| compound | system | functional | remark | result |
|---|---|---|---|---|
| reaction RuO2I(g) → RuOI(g) + O(g) | - | B2GP-PLYP-D3(BJ)//ωB97X-D3(BJ) | not checked against measurements; a ground state's spin is unsure | BDE(0 K) 5.52 eV |
| one Ni atom on substrate-free monolayer 1H-MoTe2 with one vacant Mo site | at its most stable site | r2SCAN+rVV10 | - | atom-to-midplane distance of the sheet 0.00 Å; Bader partial charge of nickel 0.06 e; Hirshfeld spin population of Ni, N↑ − N↓ 0.00 μ_B; total magnetization 0 μ_B; r_min(Ni–Te) 2.56 Å |
| Si3Ge in the P-4m2 structure with 12.5% B occupancy of the Ge sublattice (1.5×10²¹ cm⁻³) | chemically ordered alloy, periodic neutral impurities, r2SCAN lattice of the undoped host, spin-orbit coupling neglected | DFT (r2SCAN) | not checked against measurements | Ω_cell × rms hole–dopant matrix element Mkk′ for k and k′ 0.81 Å⁻¹ apart at 0.34 eV from the band edge 27 eV Å³ |
| Si0.5Ge0.5(100)-(2×1), with one H on each dimer atom | etch step (*Ge)SiH3 + H(g) → *Ge• + SiH4(g) (H• breaking the last Si-Ge back bond, from the Si side; once the site has reacted with 2 H2), at a site where one Si atom starts bonded to H at 1.48, H at 1.48, H at 1.49, Ge at 2.39 Å, 1.22 nm² cell | r2SCAN+rVV10 | not checked against measurements; its electronic state is in doubt; one random arrangement of the alloy | reaction energy from the separated reactants to the adsorbed products, before desorption -1.80 eV; energy change on desorption of the gaseous product 0.24 eV |